| formula | space group | case | functional | remark | result | measured |
|---|---|---|---|---|---|---|
| Ag1 Al2 Co1 | I-4m2 | - | EAM (force field) | doubtful: it relaxed to a cell whose proportions differ from the given one's by over 8% | elastic stiffness coefficient c44 59.65 GPa; ν_VRH 0.343; polycrystalline longitudinal elastic wave velocity vl 5.620 km/s; S-wave velocity of the polycrystalline material 2.747 km/s; elastic-constant Debye temperature TD 369.3 K | - |
| Ge1 S1 | P63mc | two-dimensional structure, 3 layers | DFT (LDA) | - | cleavage energy Ecl 0.5 J m-2 | - |
| Pd1 Sb1 Sr1 | I41md | La replacing Sr (LaSr), 1 in 10 | DFT-r2SCAN | - | energy of substitution -0.7 eV | - |
| Ag2 Au1 Sn1 | P4/mmm | In replacing Sn (InSn), 1 in 8 | DFT-PBEsol | - | energy of substitution -0.2 eV | - |
| Ge2 La1 Pd1 Zn1 | I-4m2 | (100) facet, 6.3 Å film | DFT-r2SCAN | doubtful: the cell's symmetry or starting geometry may have kept it from a lower structure | density of states N(E) averaged over approximately EF ± 0.2 eV 0.507 states/eV per atom | - |
| Co2 Ni1 Si4 Ti2 | P-3m1 | (11-20) facet, 3.8 Å film | DFT (LDA) | - | work function Φ 4.1 eV | - |
| Ag1 Al1 Sc1 Zn1 | F-43m | (110) facet, 6.8 Å film | DFT-r2SCAN | - | density of states N(E) averaged over approximately EF ± 0.2 eV 0.596 states/eV per atom | - |
| Al5 Ni3 Pt2 | P4/mmm | - | DFT-HSE06 | - | density of states N(E) averaged over approximately EF ± 0.2 eV 0.294 states/eV per atom | - |
| Ni1 Rh1 Si4 | R-3m | - | DFT-PBEsol | - | enthalpy of formation -0.5 eV atom⁻¹ | - |
| Ge2 Mo1 Si2 W1 | Amm2 | neutral Ge-on-Si antisite (GeSi) (next to 3 Ge, 3 Mo, 2 Si and 2 W), 36-atom cell, from the pure elements | rev-vdW-DF2 | doubtful: it includes the strain energy of another functional's geometry | E_form 0.7 eV | - |
| Hf4TiC5 | I4/m | Sc substituting for Ti, 1 in 4 | DFT-PBEsol | - | density of states N(E) averaged over approximately EF ± 0.4 eV 0.162 states/eV per atom | - |
| TaVGe | P4/nmm | - | PET-OMat-S (machine-learned potential) | - | elastic stiffness coefficient c44 81.38 GPa; ν_VRH 0.386 | - |
| LiTl | Pm-3m | (110) surface, 16.9 Å film | DFT-HSE06 | - | work function Φ 3.5 eV | - |
| Al2 Ni1 Pd3 Zr2 | P3m1 | (11-20) facet, 8.4 Å film | DFT-HSE06 | - | work function Φ 4.3 eV | - |
| Hf1 Mg1 Ni1 Zn1 | F-43m | - | r²SCAN+rVV10 | - | enthalpy of formation -0.2 eV atom⁻¹ | - |
| La8 P4 Se3 | C2/m | - | rev-vdW-DF2 | doubtful: it includes the strain energy of another functional's geometry | enthalpy of formation -1.7 eV atom⁻¹ | - |
| NiCuAl2 | R3m | (11-20) surface, 5.5 Å film | SOGGA | doubtful | density of states N(E) averaged over approximately EF ± 0.2 eV 0.691 states/eV per atom | - |
| Sc6InGa5 | Immm | - | DFT-r2SCAN | - | density of states N(E) averaged over approximately EF ± 0.4 eV 0.551 states/eV per atom | - |
| Cl3 K2 Rb1 | Immm | (010) facet, 6.4 Å film | DFT-PBEsol | - | surface energy σ 0.1 J m-2 | - |
| Cu1 Mn1 Sr1 Te3 | P21/m | (010) facet, 6.2 Å film | DFT-HSE06 | - | magnetic moment 0.7 μB per atom | - |
| Ba4 Li1 O12 Ta3 | Im-3m | neutral Ta-site vacancy (VTa), 40-atom cell | HLE16 | - | total magnetization of the cell 4.998 Bohr magnetons; maximum spin magnetic moment on a single atom 1.006 Bohr magnetons | - |
| Ge4 Nb3 Ti3 | C2 | Sb replacing Ge (SbGe) (site 2 of 3), 1 in 12 | PET-OMAD-S (machine-learned potential) | - | energy of substitution 1.2 eV | - |
| MgAgZn | P-6m2 | Cd substituting for Zn, 1 in 12 | DFT-r2SCAN | - | density of states N(E) averaged over approximately EF ± 0.4 eV 0.254 states/eV per atom | - |
| Br5 Cs1 Mg1 Rb2 | Immm | (100) facet, 5.2 Å film | DFT (LDA) | doubtful: it includes the strain energy of another functional's geometry | surface energy σ 0.2 J m-2 | - |
| Au1 Pt2 Y3 Zn3 | - | thin film exposing the (10-10) face, about 13 Å thick, with La for the outermost Y | DFT-PBEsol | - | mean nearest-neighbor separation 2.731 Å; thickness d from the bottommost to the topmost atom 11.51 Å; substituent–host NN distance in the slab 2.855 Å | - |
| O1 Zn1 | - | Te replacing O (TeO), 1 in 24 | DFT-HSE06 | - | calculated largest spacing between adjacent energy levels near the Fermi level 1.813 eV; calculated HOMO-LUMO gap 1.813 eV | undoped O1 Zn1 (P63mc): band gap = 3.2 eV (300 K) |
| BaSr3Zr4O12 | Pm | neutral O vacancy (site 3 of 8), 40-atom cell | DFT-r2SCAN | - | maximum displacement of a host atom from its unrelaxed position 0.093 Å | - |
| Ge1 O6 Si1 Sn1 | P312 | (11-20) facet, 7.2 Å film | DFT-r2SCAN | doubtful: the cells may differ in a second way, such as a distortion that only some of them made, so their differences needn't come from the stated change | surface energy σ 1.6 J m-2 | - |
| Cd1 Hg1 Pb2 Sn4 Te8 | Fmmm | - | SevenNet-0 (machine-learned potential) | - | enthalpy of formation -0.3 eV atom⁻¹ | - |
| Al1 As8 Ga7 | R3 | In replacing Ga (InGa) (site 3 of 3), 1 in 14 | DFT-r2SCAN | - | cell length a 9.904 Å; unit-cell edge length c 12.09 Å; avg. dopant–NN distance (4 neighbors) 2.636 Å; per-atom volume change ΔV/V0 1.359 % | - |
| In1 Li1 O6 Pb2 | R3 | Hg replacing In (HgIn), 1 in 4 | DFT (LDA) | doubtful: it includes the strain energy of another functional's geometry | energy of substitution 4.2 eV | - |
| Cu5 Pt2 | C2/c | (001) facet, 10.2 Å film | DFT-r2SCAN | - | surface energy σ 2.1 J m-2 | - |